DFT results

Al3As2Sb (space group P-3m1, No. 164), P-3m1 ordering, 17% unlike pairs by LDA => average DOS within approximately ±0.4 eV of the Fermi level 0.334 states/eV per atom
HfZrTa4Mo2C6 (space group Pm) by r²SCAN-L => average DOS within approximately ±0.4 eV of the Fermi level 0.287 states/eV per atom
CrN (space group I4/mmm), -3% uniaxial strain along [100] by PBEsol => average DOS within approximately ±0.4 eV of the Fermi level 0.730 states/eV per atom, highest spin magnetic moment among all atomic sites 2.067 Bohr magnetons, E(ε) − E(0) 7.802 meV per atom, applied uniaxial stress (σ > 0 for tension) -9.080 GPa; vs measured: unstrained CrN (phase not stated): ordered moment = 2.36 μB (for Cr, 4.2 K, low-temperature distorted phase, neutron diffraction)
Co3Fe2Sn (space group P-3m1, No. 164), keeping the Fe2Co3Ga lattice by PBEsol => average DOS within approximately ±0.4 eV of the Fermi level 1.106 states/eV per atom, electron spin polarization in an energy window around EF -66.30 %, highest spin magnetic moment among all atomic sites 2.642 Bohr magnetons
Al2HfNi2Pd2Ti (space group Pmn21, No. 31), -2% (001) biaxial strain by r²SCAN => average DOS within approximately ±0.4 eV of the Fermi level 0.643 states/eV per atom, E(ε) − E(0) 3.964 meV per atom, average in-plane normal stress (+ tensile, − compressive) -1.877 GPa
C26H12Br4FeO2S12 (space group C2/c, No. 15), +2% (001) biaxial strain by LDA => average DOS within approximately ±0.4 eV of the Fermi level 0.095 states/eV per atom, electron spin polarization in an energy window around EF -38.68 %, highest spin magnetic moment among all atomic sites 3.584 Bohr magnetons
MnH2 (manganese(II) hydride) (space group I4/mmm, No. 139) by PBEsol+SOC (remark: not the ground state) => average DOS within approximately ±0.4 eV of the Fermi level 0.700 states/eV per atom, highest spin magnetic moment among all atomic sites 2.146 Bohr magnetons, maximum absolute local orbital moment 0.016 Bohr magnetons
C6Mo3Si2Ti (space group P3m1, No. 156) by HSE06 (remark: doubtful: the average over energy may be far from the value at the Fermi level itself, and can even change the other way) => average DOS within approximately ±0.4 eV of the Fermi level 0.297 states/eV per atom